First-principles data

DFT-r2SCAN predicts that KOH·4H2O in Cmm2 has a net magnetization of 0.0 μ_B/atom. DFT-PBE gives CaMgPt2As2 in No. 194 a net magnetization of 0.0 μ_B/atom. DFT-PBEsol gives Ti2MoZn in No. 225 a net magnetization of 0.0 μ_B/atom. DFT-r2SCAN predicts that Co2Ni3Zn5 in No. 99 (remark: the magnetic order is undecided) has a net magnetization of 0.0 μ_B/atom. r²SCAN+rVV10 gives CsAgS3 in No. 15 a net magnetization of 0.0 μ_B/atom. DFT-r2SCAN gives Rb2CoO3 in C2/m a net magnetization of 0.0 μ_B/atom. rev-vdW-DF2 predicts that LiBrO4 in No. 13 has a net magnetization of 0.0 μ_B/atom. DFT-r2SCAN gives Sr2MnPdSi in No. 63 a net magnetization of 0.0 μ_B/atom.